DFT results

According to LDA on r²SCAN+rVV10 geometries, a free-standing (101) slab of polar orthorhombic (Pca21) ZrO$_{2}$ with 8 cation layers (polar c axis, coverage of 1 HF per 37 Å² on each face) (remark: not checked against measurements) has an energy of the crystal that it was cut from relative to the bulk monoclinic (P21/c) phase of 40.1 meV per cation.